Formula	Symmetry	System	Method	Remark	Result
alpha-Al2O3	R-3c	C on Al's site next to a vacancy of O, charge +3, C1 symmetry, local vibrational mode: the 2nd highest of 3	DFT (r2SCAN)	its lab check passed, but had no case like this	harmonic vibrational frequency 1442 cm^-1; harmonic wavenumber ν̃ with the defect's carbon-12 atom replaced by carbon-13 1401 cm^-1
gaseous Sn(NHMe)4	-	name: tetrakis(methylamido)tin	PBE0-D3(BJ)//ωB97X-D3(BJ)	not checked against measurements	vertical ionization potential 7.71 eV; adiabatic IE 7.37 eV; AEA 0.18 eV; vertical electron detachment energy of the anion 1.44 eV
the reaction CH2CCHCC* → CHCCHCC* + H* on Sc/Si-terminated ScSi(010) (axes c < a < b)	-	-	rev-vdW-DF2	-	transition-state C–H bond length for the bond being broken 1.74 Å; abs(ν_imag) at the TS, rigid slab 904 cm^-1; transition-state net Bader charge of the adsorbate -2.48 e; ZPVE correction to the forward barrier height -0.19 eV
germanium	Fd-3m, No. 227	As on Ge's site at the intrinsic stacking fault on (111), charge +1, relative to its site in the bulk	HSE06 on r²SCAN geometries (VASP)	not checked against measurements	site energy at 0.4 Å from the fault center (hexagonal stacking) -0.026 eV; site energy at 2.9 Å from the fault center (hexagonal stacking) -0.012 eV
La-doped t-ZrO2 (P42/nmc, 6.25% cation substitution, 1.56% of O sites vacant for charge compensation, dopants filling successive cation planes normal to the polar-phase c axis)	-	stress-free, Zr30La2O63 cell	r²SCAN+rVV10	this method missed its lab check	relative energy with respect to the ferroelectric Pca2_1 phase -1.7 meV per formula unit
monoclinic hafnium oxide	-	Hf-site W (W_Hf), charge 0, spin 1, about C1 symmetry, nucleus: Hf with 7 O at 2.04 to 2.25 Å, 3.41 Å from the atom with the most spin, mean of 2 alike	hybrid DFT (HSE06)	hardly checked against measurements for such a metal; the isotropic part lacks core polarization	¹⁷⁷Hf isotropic hyperfine parameter a_iso 8.44 MHz; axial hyperfine constant b of hafnium-177 with A∥ = a + 2b 0.28 MHz
Cl–Si(100)(2×1) with one Si–Cl bond per dimer atom	-	surface Si atom (bonded to Cl and 2 Si, and to C of the adsorbate; 1.8 Å below the adsorbate-free surface's top heavy atom) beside reacted EtCOOH (inserted into a surface Si-Si bond), coverage 0.85 per nm²	r²SCAN on r²SCAN+rVV10 geometries	other products may be lower	initial-state Bader charge of Si (no core hole) 1.28 e; Si Bader charge (core-hole state, incl. hole charge) 0.18 e
surface step CH3NCH* + O* → CH3NC* + OH* on the (321) face of molybdenum	-	-	RPBE//rev-vdW-DF2	not checked against measurements	energy change of the surface reaction, each species adsorbed on its own 0.23 eV
amorphous In-Zn mixed oxide with a molar In-to-Zn ratio of 5:1	-	O atom (bonded to 1 In and 3 Zn; 3.64 Å from the defect) at interstitial H (charge +1; as a hydroxyl; nearest metals Zn at 2.6 Å, In at 2.7 Å, Zn at 2.8 Å, In at 2.9 Å and In at 3.2 Å)	DFT (r2SCAN)	not checked against measurements; a learned potential made the glass; without the cell's charged background, about 0.2 eV higher per unit of positive charge; with the core hole its sign may differ	initial-state O 1s core-level shift (CLS) from the mean O binding energy in the defect-free film -0.10 eV; initial-state O 1s core-level shift (CLS) from the same atom's binding energy in the pristine structure 0.17 eV
amorphous Si3N4 surface with 4.3 NH2 nm⁻² and 4.3 NH nm⁻²	-	reaction N-H* + ZrCp(NMe2)3 → N-Zr(C5H5)(NMe2)2* + HNMe2 (ZrCp(NMe2)3 = (cyclopentadienyl)tris(dimethylamido)zirconium), 1.16 nm² cell	r²SCAN+rVV10	its edge-sharing tetrahedra may be unusually reactive; one patch of a glass that a learned potential made; the slab has a lower form	Zr-N distance of the bond formed in the reaction, in the product geometry 2.11 Å
amorphous Ga2O3	-	Ga atom (bonded to 5 O at 1.86 to 2.09 Å), defect-free, quenched sample 3	LAK on r²SCAN geometries	such values missed their lab check; a learned potential made the glass	quadrupole interaction constant C_Q of the ⁷¹Ga nucleus 15.8 MHz
reaction Ir(acac)* → Ir(CH3C(O)CC(CH3)O)* + H* on Ir(111)	-	acac: acetylacetonate	harmonic transition-state theory on r²SCAN+rVV10//rev-vdW-DF2	the same calculation in rev-vdW-DF2 missed its lab check on barriers	decadic logarithm of the forward rate coefficient in s⁻¹ at 200 °C 4.9; decadic logarithm of the forward rate coefficient in s⁻¹ at 300 °C 6.4; decadic logarithm of the forward rate coefficient in s⁻¹ at 400 °C 7.5; log10 of the backward rate constant in site⁻¹ s⁻¹ at 300 °C and unit coverages 3.3
gas-phase ion-pair dissociation e⁻ + CBrI → CI⁺ + Br⁻ + e⁻	-	-	ωB97M-V//ωB97X-D3(BJ)	not checked against measurements	thermodynamic threshold (T = 0 K) 8.00 eV
copper	Fm-3m, No. 225	randomly placed interstitial O atoms, 2.9 per 100 lattice sites	LDA on PBEsol geometries	-	Fermi-level DOS per atom 0.30 states/(eV atom)
Si_Ta in a-Ru37Ta37N26	-	mean over sites	DFT (r2SCAN)	not checked against measurements; a learned potential made the glass; only 2 sites gave a value	E_sub (vs. bulk Si and bulk Ta) 1.49 eV
the gas-phase dissociation CoH → Co + H	-	-	PBE0-D3(BJ)//ωB97X-D3(BJ)	not checked against measurements; the double hybrid and the other functionals disagree	bond dissociation energy (BDE) at 0 K 2.50 eV
CNH on Ru(0001)	-	-	rev-vdW-DF2	this method missed its lab check	formation energy taking CH4(g), NH3(g) and H2(g) as reference states 1.27 eV
HfZrO4	Cmmm	As on Hf's site	DFT (r2SCAN)	-	minimum As–O interatomic distance in charge state +1 1.89 Å; As dopant offset from the lattice site at q = +1 0.00 Å; minimum As–O interatomic distance in charge state -1 1.93 Å; As dopant offset from the lattice site at q = -1 0.27 Å
splitting of surface-bound OH into adsorbed hydrogen and oxygen atoms on Al/Rh-terminated RhAl(110)	-	-	harmonic transition-state theory on RPBE//rev-vdW-DF2	-	decadic logarithm of the forward rate coefficient in s⁻¹ at 200 °C 5.1; decadic logarithm of the forward rate coefficient in s⁻¹ at 300 °C 6.5; decadic logarithm of the forward rate coefficient in s⁻¹ at 400 °C 7.4; log10 of the backward rate constant in site⁻¹ s⁻¹ at 300 °C and unit coverages 3.0
hydroxylated monoclinic ZrO2(-111), with 2.3 terminal OH, 2.3 bridging OH and 2.3 H2O per nm²	-	reaction O-H* + HfCl4 → O-HfCl3* + HCl (first ligand exchange), 1.33 nm² cell	RPBE//r²SCAN+rVV10	not checked against measurements; includes a rearrangement of the surface; other bonds change too	energy of adsorption of the unreacted species (exothermic taken as negative) -0.51 eV
LaF3(0001) surface	-	ligand transfer F* + SiCl2(CH3)2 → Cl* + SiFCl(CH3)2, which hands Cl to a top La atom (originally bonded to 9 F), 1.33 nm² cell	rev-vdW-DF2//r²SCAN+rVV10	not checked against measurements	adsorption energy of the unreacted molecule (negative = exothermic) -0.55 eV
hydrolysis of the Si–H bond of SiH2F-H in water	-	3 further explicit waters, in pure water, associative path	PBE0-D3(BJ)/SMD//B3LYP-D4	this method missed its lab check	relative Gibbs energy of the pre-reactive complex (25 °C, separated reactants as zero) 20.7 kJ mol⁻¹; free energy of intermediate 1 (adduct) at 25 °C with respect to the separated reactants 16.8 kJ mol⁻¹; ΔG(separated reactants → adduct Int2) at 25 °C 56.8 kJ mol⁻¹; Gibbs energy of the third transition state relative to the separated reactants (Si-H breaks and H transfer, 25 °C) 61.8 kJ/mol; Gibbs energy ΔG of the post-reactive complex relative to the reactants at infinite separation (25 °C) -64.9 kJ mol⁻¹
the aqueous conversion of [Zr(O2)(OH)2(H2O)2] (roughly trigonal prismatic, singlet, ligand bound by 2 O) to [Zr(HO2)(OH)3(H2O)2] (octahedral, singlet, ligand bound by 1 O, protonated at O)	-	balanced by liquid water; ligand, in any protonation state: peroxide	PBE0-D3(BJ)/SMD//B3LYP-D4 with no outer waters	not checked against measurements	standard Gibbs energy change at 25 °C 19.3 kJ mol⁻¹
O interstitial defect in amorphous InGaZnO4, cooling rate = 270 K/ps	-	at a site where it rests at charge 0 as a peroxide ion, with O bonded to In at 2.16 Å, In at 2.19 Å, Zn at 2.37 Å, and O bonded to Zn at 1.96 Å, Zn at 2.06 Å, Fermi level at the conduction band minimum, against ½O2	DFT (r2SCAN)	a learned potential made the glass; not checked against measurements, and a related check on crystals missed; a single hole may be bound too weakly; one site in one model; a lower form of another sort isn't counted	defect formation energy, q = -1 -0.02 eV